DFT results

- trigonal MgHg3S2O2 [#156]: MACE-MPA-0 (machine-learned potential) (remark: doubtful: the cell and its end members may not have kept one structure) enthalpy of mixing ΔH_mix from the P3m1 end members MgHg3O4 and MgHg3S4 67.54 meV/atom